First-principles data

crystal & symmetry & functional & atomic volume [A^3/atom] \\
\hline
rhombohedral Zr$_{3}$N$_{2}$ & #167 & DFT-r2SCAN & 14.5 \\
orthorhombic Lu$_{2}$S$_{2}$Te & #71 & DFT-r2SCAN & 28.3 \\